{"compound": "aqueous conversion of [Ce(C2H6O2)(H2O)6]³⁺ (distorted square antiprismatic, doublet, ligand bound by 2 alcohol OH, protonated at coordinated alcohol O ×2) to [Ce(C2H6O2)(H2O)8]³⁺ (tricapped trigonal prismatic, doublet, ligand bound by 1 alcohol OH, protonated at alcohol O and coordinated alcohol O)", "system": "balanced by liquid water; ligand, in any protonation state: ethylene glycol", "method": "LC-ωPBE-D3(BJ)/SMD//B3LYP-D4 with no outer waters", "remark": "not checked against measurements", "standard Gibbs free energy change at 25 °C [kJ mol⁻¹]": 13.9}